PET-OMat-S (machine-learned potential) predicts that a (10-11)-oriented Al7Ta6 surface (space group R-3m) (4.4 Å thick film) has a surface energy per unit area of 1.97 J/m².
HSE06 gives a (100)-oriented Ga2Ca3Ge2 surface (space group Immm) (10.1 Å thick film) (remark: doubtful: it includes the strain energy of another functional's geometry) a surface energy per unit area of 1.08 J/m².
PBEsol predicts that a (110)-oriented TiBaS4 surface (space group C2/c) (12.7 Å thick film) has a surface energy per unit area of 0.27 J/m².
BLYP predicts that a (010)-oriented LaSrO4 surface (space group Cm) (8.1 Å thick film) (remark: doubtful: it includes the strain energy of another functional's geometry) has a surface energy per unit area of 0.71 J/m².
optB86b-vdW predicts that a (001)-oriented Cu4Y surface (space group I4/mmm) (8.9 Å thick film) (remark: doubtful: it includes the strain energy of another functional's geometry) has a surface energy per unit area of 1.39 J/m².
SevenNet-l3i5 (machine-learned potential) gives a (101)-oriented Co3TaTi2 surface (space group P4/mmm) (5.5 Å thick film) a surface energy per unit area of 1.85 J/m².
MACE-MPA-0 (machine-learned potential) gives a (11-20)-oriented Cu2YLaO4 surface (space group P-3m1) (9.2 Å thick film) a surface energy per unit area of 0.82 J/m².
r2SCAN predicts that a (11-20)-oriented iridium surface (space group R-3m) (10.8 Å thick film) has a surface energy per unit area of 3.04 J/m².
LDA gives a (100)-oriented Ir2Hf2La surface (space group I4/mmm) (6.7 Å thick film) (remark: doubtful: it includes the strain energy of another functional's geometry) a surface energy per unit area of 1.89 J/m².
PBEsol gives a (110)-oriented SrBaSi surface (space group F-43m) (8.2 Å thick film) a surface energy per unit area of 0.56 J/m².
r2SCAN predicts that a (001)-oriented Ti5C4O surface (space group Immm) (15.2 Å thick film) has a surface energy per unit area of 3.56 J/m².
HSE06 gives the (100) surface of MnAu2Ag6 (space group C2/m) (11.7 Å film) (remark: doubtful: it includes the strain energy of another functional's geometry) a surface energy per unit area of 0.94 J/m².
HSEsol predicts that a (100)-oriented Sc6CN2 surface (space group C2/m) (13.7 Å thick film) (remark: doubtful: it includes the strain energy of another functional's geometry) has a surface energy per unit area of 1.36 J/m².
r²SCAN+SOC gives a (110)-oriented Pt5Rh surface (space group P4/mmm) (7.8 Å thick film) (remark: doubtful: it includes the strain energy of another functional's geometry) a surface energy per unit area of 2.13 J/m².
r2SCAN gives a (100)-oriented NbK2FrO4 surface (space group I-42m) (6.5 Å thick film) a surface energy per unit area of 0.35 J/m².
PBEsol gives the (100) surface of K2S3 (space group Cmc21) (10.8 Å film) a surface energy per unit area of 0.28 J/m².